halite-type ZnO with cadmium replacing 33.3% of the host cations, zero stress, one Zn32Cd16O48 special quasirandom structure (SQS) by GGA-PBEsol (remark: not checked against measurements) => lattice constant a 4.430 Å
Hf0.5Zr0.5O2:Ce (Pca2₁, Ce on 25% of cation sites), zero stress, one Hf12Zr12Ce8O64 special quasirandom structure (SQS) by GGA-PBEsol => lattice constant a 5.301 Å, lattice constant b 5.149 Å, lattice constant c 5.170 Å
Gd,F-codoped polar orthorhombic Hf0.5Zr0.5O2 (Pca2₁) with Gd on 6.25% of cation sites and F on 3.12% of anion sites, zero stress, one Hf15Zr15Gd2O62F2 special quasirandom structure (SQS) by r²SCAN (remark: not checked against measurements) => lattice constant a 5.290 Å, lattice constant b 5.075 Å, lattice constant c 5.109 Å
rutile TiO2 with 1 Ti replaced by Ge in a supercell of 8 formula units, (110) thin film at an equibiaxial strain of -2%, C2/m phase, axes of the rutile prototype with a ≤ b by GGA-PBEsol (remark: not checked against measurements; for one orientation of the dopants) => lattice constant a 4.562 Å, lattice constant b 4.562 Å, lattice constant c 2.878 Å, volume per formula unit 29.93 Å³, largest deviation of a cell angle from 90° 2.2 degrees
zb-Al0.75Sc0.25N:Lu with Lu on 2.08% of cation sites, zero stress, one Al35Sc12LuN48 special quasirandom structure (SQS) by r²SCAN (remark: not checked against measurements) => lattice constant a 4.512 Å
wurtzite ZnO with 8.33% Ca on the cation sublattice, (0001) thin film under -3% biaxial strain, one quasirandom Zn44Ca4O48 supercell by LDA (remark: not checked against measurements) => lattice constant a 3.134 Å, lattice constant c 5.340 Å
HfO2:Sc (Pca2₁, 6.25% cation-site substitution, 1.56% of O sites vacant for charge balance), (001) thin film under +3% biaxial strain, one quasirandom Hf30Sc2O63 supercell by GGA-PBEsol (remark: not checked against measurements) => lattice constant a 5.378 Å, lattice constant b 5.168 Å, lattice constant c 4.971 Å
rock salt AlN with Ca on 4.17% of the cation sites and Ti on 4.17% of the cation sites, stress-free, one quasi-random Al44Ca2Ti2N48 cell by r²SCAN+rVV10 (remark: not checked against measurements) => lattice constant a 4.085 Å
Mg+Zr co-substituted rocksalt AlN (cation-site fractions: 16.7% Mg, 16.7% Zr), zero stress, one Al32Mg8Zr8N48 special quasirandom structure (SQS) by r²SCAN (remark: not checked against measurements) => lattice constant a 4.214 Å
Hf0.5Zr0.5O2:Er (Pca2₁, 6.25% cation-site substitution, 1.56% of O sites vacant for charge balance), zero stress, one Hf15Zr15Er2O63 special quasirandom structure (SQS) by HSE (remark: not checked against measurements) => lattice constant a 5.268 Å, lattice constant b 5.061 Å, lattice constant c 5.099 Å
lithium and titanium co-doped AlN, hexagonal BN-like polymorph with planarity enforced, 4.17% and 8.33% of cation sites respectively, zero stress, one Al42Ti4Li2N48 special quasirandom structure (SQS) by r²SCAN (remark: not checked against measurements) => lattice constant a 3.317 Å, lattice constant c 4.146 Å
(Ca, Hf)-codoped w-GaN with Ca on 4.17% and Hf on 4.17% of cation sites, zero stress, one Ga44Ca2Hf2N48 special quasirandom structure (SQS) by LDA (remark: not checked against measurements) => lattice constant a 3.193 Å, lattice constant c 5.167 Å
Mg/W co-substituted Pca2₁ ZrO2 (Mg on 3.12% of cation sites, W on 3.12% of cation sites), zero stress, one Zr30MgWO64 special quasirandom structure (SQS) by GGA-PBEsol (remark: not checked against measurements) => lattice constant a 5.251 Å, lattice constant b 5.042 Å, lattice constant c 5.065 Å
B-doped layered hexagonal Al0.75Sc0.25N (8.33% of cation sites, layers held flat), in-plane lattice fixed to that of wurtzite (0001) at -2% biaxial strain, one Al32Sc12B4N48 special quasirandom structure by r²SCAN+rVV10 (remark: not checked against measurements) => lattice constant a 3.142 Å, lattice constant c 4.689 Å
w-GaN:Sc with Sc at 41.7% of cation sites, filling adjacent (0001) cation layers successively, relaxed lattice, Ga28Sc20N48 simulation cell by r²SCAN+rVV10 => lattice constant a 3.307 Å, lattice constant c 5.296 Å
Zr5SiSb3 in P6_3/mcm, #193 by r²SCAN => lattice constant a 8.643 Å, lattice constant c 5.836 Å [experimental value: a = 8.569, c = 5.793 Å (Mn5Si3 type, Si-filled)]
B3-type AlN with cation-site occupancies of 16.7% Mg and 16.7% Si, zero stress, one Al32Mg8Si8N48 special quasirandom structure (SQS) by LDA (remark: not checked against measurements) => lattice constant a 4.354 Å
(Zn, Ti)-codoped w-AlN with Zn on 4.17% and Ti on 4.17% of cation sites, zero stress, one Al44Zn2Ti2N48 special quasirandom structure (SQS) by HSE (remark: not checked against measurements) => lattice constant a 3.121 Å, lattice constant c 4.981 Å
MgO in the rock-salt structure, (001)-oriented film under +1% biaxial strain, space group I4/mmm, pseudocubic setting with a ≤ b by GGA-PBEsol (remark: not checked against measurements) => lattice constant a 4.253 Å, lattice constant b 4.253 Å, lattice constant c 4.186 Å, volume per formula unit 18.92 Å³
zb-Al0.75Sc0.25N:Lu with Lu on 4.17% of cation sites, zero stress, one Al34Sc12Lu2N48 special quasirandom structure (SQS) by GGA-PBEsol (remark: not checked against measurements) => lattice constant a 4.523 Å
8-formula-unit SrTiO3 perovskite supercell with 2 La substituted for Sr and 2 Al for Ti, one quasi-random cell, stress-free, space group Amm2, pseudocubic axes a ≤ b ≤ c by LDA (remark: not checked against measurements) => lattice constant a 3.819 Å, lattice constant b 3.832 Å, lattice constant c 3.832 Å, volume per formula unit 56.08 Å³, mean bond angle at the anions that join octahedra 168.8 degrees, largest deviation of a cell angle from 90° 0.1 degrees
B3-type AlN with cation-site occupancies of 25% Zn and 25% Si, zero stress, one Al24Zn12Si12N48 special quasirandom structure (SQS) by LDA (remark: not checked against measurements) => lattice constant a 4.332 Å
Mg+Ti co-substituted rocksalt GaN (cation-site fractions: 12.5% Mg, 12.5% Ti), zero stress, one Ga36Mg6Ti6N48 special quasirandom structure (SQS) by LDA (remark: not checked against measurements) => lattice constant a 4.199 Å
rutile TiO2 supercell (8 formula units) with 2 In and 1 Mo substituting for Ti atoms, stress-free Imm2 phase, lowest-energy configuration sampled, parent rutile axes ordered a ≤ b by r²SCAN+rVV10 (remark: not checked against measurements) => lattice constant a 4.704 Å, lattice constant b 4.704 Å, lattice constant c 3.065 Å, volume per formula unit 33.87 Å³, largest deviation of a cell angle from 90° 2.9 degrees